Calculated properties

Hf6MnAs2 [P-62m], substitutional P impurity at the As site (PAs), 1 in 6 by DFT (PBEsol) => substitutional energy -0.44 eV
ordered In0.6Al0.4Sb [I-4m2] by hybrid DFT (HSE06) => a-axis lattice constant 4.521 Å, unit cell dimension c 31.96 Å, crystallographic density Dx 5.121 g/cc, mean nearest-neighbour (NN) spacing 2.755 Å, minimum interatomic distance 2.697 Å
WMoS2Se2 [C2/m], sheet, 1 layer by vdW-DF3-opt2 (remark: doubtful: it includes the strain energy of another functional's geometry) => formation energy from the elements -0.74 eV atom⁻¹
Nb4GaC3 [P63/mmc], substitutional P impurity at the C site (PC) (site 1 of 2), 4.17% P by hybrid DFT (HSE06) => density of states N(E) averaged over approximately EF ± 0.4 eV 0.253 states/eV per atom
(100)-oriented LuMn2Ge2 surface [I4/mmm], 7.7 Å film by DFT (PBEsol) => density of states N(E) averaged over approximately EF ± 0.2 eV 0.638 states/eV per atom, spin polarisation of the electronic states near the Fermi level -15.87 %, maximum local spin moment 2.771 μ_B
Ba2SrHf2O7 [I4/mmm], neutral Hf vacancy, 24-atom cell, from the pure elements by PET-OMat-S (machine-learned potential) => E_form 16.14 eV
MnFeGa12 [Amm2], neutral Ga vacancy defect (VGa) (next to 1 Fe, 9 Ga and 1 Mn), 28-atom cell by DFT (r2SCAN) => maximum change in position of a host atom 2.598 Å
PtAgCuAl9 [P4mm], Pb substituting for Al (site 9 of 9), 1 in 36 by PET-MAD-S 1.6 (machine-learned potential) => substitutional energy 1.47 eV